Computed values

At the r²SCAN+rVV10 level, a rearranged form of bare C54-TiSi2(001), after adsorbing 7.7 Br per nm² (1.57 nm² cell) (remark: a rebuilt layer, which a real surface needn't reach; from a provisional projection) shows a mean ICOHP of the intact back bonds to Si, Ti before the modification (surface Si bonded to 1 Br of the added atoms) of -2.85 eV and a mean ICOHP of the intact back bonds to Si, Ti after the modification (surface Si bonded to 1 Br of the added atoms) of -2.20 eV.